First-principles data

Crystal, Space group, System, Method, Magnetic moment per atom [Bohr magnetons per atom]
CrPCl, -, "2D sheet, uniaxially strained in-plane by +3%, normal to a shortest lattice vector, remaining dimensions unchanged", HSEsol, 0.67
SbInNi2O6, R3, -, HSE03, 0.00